Computed values

We ran DD-PBE0 on r²SCAN geometries on interstitial Ca in amorphous AlN (εF = Eg/2, referenced to the VBM) (remark: not checked against measurements; a learned potential made the glass) and found that its most stable charge state is 2 e.

When atomic Ru incorporated interstitially in a-C:H ([H] = 36 at.%) (εF = Eg/2, referenced to the VBM) is calculated with r²SCAN+rVV10 on r²SCAN geometries (remark: not checked against measurements; the glass is a bond-switching model), the most stable charge state is 0.00 e.

When an extra Li atom in amorphous Al3O3N (Fermi level at mid-gap) is calculated with r2SCAN (remark: not checked against measurements; a learned potential made the glass), the most stable charge state is 1 e.

We ran PBEsol on r²SCAN geometries on interstitial Na in amorphous GeO2 (εF = Eg/2, referenced to the VBM) (remark: not checked against measurements; a learned potential made the glass) and found that its most stable charge state is 1 e.

When interstitial Y in amorphous SiO2 (εF = Eg/2, referenced to the VBM) is calculated with HSE06 on r²SCAN geometries (remark: not checked against measurements; a learned potential made the glass), the most stable charge state is 1 e.

We ran DD-PBE0 on r²SCAN geometries on Co_i in a-SiN:H ([H] = 20 at.%) (εF = Eg/2, referenced to the VBM) (remark: not checked against measurements; the glass is a bond-switching model; no lower charge was tried) and found that its most stable charge state is 1 e.

We ran r²SCAN+rVV10 on r²SCAN geometries on an extra Sr atom in fluorosilicate glass (SiOF) with 7% F (Fermi level at mid-gap) (remark: not checked against measurements; the glass is a bond-switching model) and found that its most stable charge state is 2 e.

We ran PBEsol on r²SCAN geometries on an interstitial Cd impurity in carbon-doped silicon oxide (SiCOH) with 2 CH3 per 3 Si (εF = Eg/2, referenced to the VBM) (remark: not checked against measurements; the glass is a bond-switching model; no lower charge was tried) and found that its most stable charge state is 0.00 e.

We ran HSE06 on r²SCAN geometries on Bi on Si's site at the Frank partial of interstitial type in Si (space group Fd-3m) (Burgers vector 1/3⟨111⟩, line along ⟨110⟩, fault plane (111), core structure: 5/7 ring, with every atom fourfold, one defect per 15.4 Å of line) (remark: not checked against measurements) and found that its most stable charge state (at the core, Fermi level at mid-gap) is 1 e, its most stable charge state (in the bulk, Fermi level at mid-gap) is 1 e and its transition level above the bulk valence band (+1/0, at the core) is 0.72 eV.

We ran HSE06 on r²SCAN geometries on interstitial Na in amorphous Si4O5N2 (εF = Eg/2, referenced to the VBM) (remark: not checked against measurements; a learned potential made the glass) and found that its most stable charge state is 1 e.

We ran DD-PBE0 on r²SCAN geometries on interstitial Ru in amorphous Y2Si2O7 (εF = Eg/2, referenced to the VBM) (remark: not checked against measurements; a learned potential made the glass) and found that its most stable charge state is 2 e.

When interstitial Sb in amorphous Si2N2O (εF = Eg/2, referenced to the VBM) is calculated with DD-PBE0 on r²SCAN geometries (remark: not checked against measurements; a learned potential made the glass; the guest binds to a flaw of the glass in some cells), the most stable charge state is 1 e.